* CrB-type AlHf, under an applied pressure of 5 GPa: WC density of states within about 0.2 eV of the Fermi energy 0.542 states/eV per atom, average vF 4.881 10⁵ m/s
* GeSi4C5 (space group I-4m2), -2.4% uniaxial strain along [110]: PBEsol average strain perpendicular to the loading direction 0.665 %